DFT results

Compound & Space group & System & Functional & Result \\
\hline
In2CrO6 & P-31m & +3% uniaxial strain along [0001] & MACE-MPA-0+D3(BJ) (machine-learned potential) & energy relative to the unstrained cell 4.807 meV/atom; uniaxial stress, positive in tension 4.354 GPa \\
Cu2ZnSnSe4 & I-42m & -1.6% biaxial strain in the (001) plane & LDA & energy relative to the unstrained cell 2.794 meV/atom; mean in-plane stress, positive in tension -1.269 GPa \\
hexagonal KHgSb & P6$_{3}$/mmc, No. 194 & -4.5% uniaxial strain along [1-100], other dimensions held & GGA-PBEsol & energy relative to the unstrained cell 17.04 meV/atom; uniaxial stress, positive in tension -3.729 GPa \\
zinc-blende SiGe & - & -1.6% biaxial strain in the (001) plane & PET-MAD-S 1.6 (machine-learned potential) & energy relative to the unstrained cell 4.369 meV/atom; mean in-plane stress, positive in tension -2.138 GPa \\
hexagonal Rb$_{5}$CuSe$_{3}$ & P$\bar{6}$2m, No. 189 & +3% biaxial strain in the (11-20) plane & PET-OMat-S (machine-learned potential) & energy relative to the unstrained cell 3.269 meV/atom; mean in-plane stress, positive in tension 0.445 GPa \\
monoclinic InGaAs$_{2}$ & Cm, No. 8 & +2.4% uniaxial strain along [100] & GGA-PBE & energy relative to the unstrained cell 3.805 meV/atom; uniaxial stress, positive in tension 1.954 GPa \\
orthorhombic Sn$_{3}$SSe$_{2}$ & Cmmm, No. 65 & +1.2% shear strain between [100] and [001] & SevenNet-l3i5 (machine-learned potential) & energy relative to the unstrained cell 0.148 meV/atom; shear stress 0.147 GPa \\
tetragonal Cs$_{2}$Sn$_{2}$Cl$_{3}$Br$_{3}$ & P4mm, No. 99 & +1.6% uniaxial strain along [100], other dimensions held & GGA-PBE & energy relative to the unstrained cell 1.159 meV/atom; uniaxial stress, positive in tension 0.658 GPa \\